Task: estimate the r2SCAN-L result for a Ca_La center in CuIr4La2P3 (P-4m2) (1 in 6) (remark: doubtful: it includes the strain energy of another functional's geometry).
Answer: ΔE_sub 0.84 eV

Q: What does PBEsol give for CsHBr2 (I4/mcm)?
A: The CBM effective mass is 0.35 m_e.